- tetragonal BiPb2Sr (space group P4/mmm), biaxial ε_∥ = +0.8%, (110) plane: PET-OMat-S (machine-learned potential) E_strained − E_unstrained 0.721 meV/atom, mean in-plane stress σ_∥ (positive = tensile) 0.432 GPa
- orthorhombic AlGa2InAs4 (space group Pmm2), biaxial ε_∥ = +0.8%, (100) plane: SevenNet-0 (machine-learned potential) E_strained − E_unstrained 0.984 meV/atom, mean in-plane stress σ_∥ (positive = tensile) 0.778 GPa
- KNaNb2O6 (space group Pm), -2.25% biaxial strain in the (001) plane, other dimensions held: r2SCAN E_strained − E_unstrained 15.42 meV/atom, mean in-plane stress σ_∥ (positive = tensile) -9.218 GPa
- trigonal Al2InN3 (space group P3m1), biaxial ε_∥ = +1.5%, (10-10) plane: r2SCAN E_strained − E_unstrained 6.043 meV/atom, mean in-plane stress σ_∥ (positive = tensile) 5.283 GPa
- AgTaO3 (space group C2/m), +1.6% biaxial strain in the (010) plane: PET-OMAD-S (machine-learned potential) E_strained − E_unstrained 3.783 meV/atom, mean in-plane stress σ_∥ (positive = tensile) 2.630 GPa
- tetragonal In2LiNaTe4 (space group I-4), strained +1.5% in shear between [001] and [100]: PBEsol E_strained − E_unstrained 0.260 meV/atom, shear component of the stress tensor 0.159 GPa
- cubic TiS2 (space group Fd-3m), -2.25% biaxial strain in the (110) plane: OFR2 E_strained − E_unstrained 7.845 meV/atom, mean in-plane stress σ_∥ (positive = tensile) -2.773 GPa
- triclinic AlGaIn2Sb3As (space group P1), biaxial ε_∥ = -1%, (001) plane: r2SCAN E_strained − E_unstrained 1.543 meV/atom, mean in-plane stress σ_∥ (positive = tensile) -0.829 GPa
- L10 IrV, biaxial ε_∥ = +1%, (100) plane: MACE-MPA-0 (machine-learned potential) E_strained − E_unstrained 4.468 meV/atom, mean in-plane stress σ_∥ (positive = tensile) 5.058 GPa
- triclinic Sn3Ga3Au2CuZr3 (space group P-1), biaxial ε_∥ = -2%, (010) plane: PET-MAD-S 1.6 (machine-learned potential) E_strained − E_unstrained 8.632 meV/atom, mean in-plane stress σ_∥ (positive = tensile) -3.703 GPa
- AlN, uniaxial strain ∥ [0001]: +1%: PBEsol+D3(BJ) E_strained − E_unstrained 0.883 meV/atom, uniaxial stress (+ tensile, − compressive) 3.146 GPa
- Al2In2PAsSb2 (space group Cm), -1.5% uniaxial strain along [100], other dimensions held: r2SCAN+SOC E_strained − E_unstrained 2.288 meV/atom, uniaxial stress (+ tensile, − compressive) -1.765 GPa